Computed values

compound & system & method & remark & reaction energy, ΔE [eV] \\
\hline
a Si dangling bond (backed by two O and one Si) near the interface of SiO2 on Si(110) & 1.4 Å into the amorphous SiO2 from interface 1, total charge 0, reaction: Si-F + H2O → Si-OH + HF & r2SCAN+rVV10 & one path at one site in one model; the products have a lower arrangement; not checked against measurements & 1.07 \\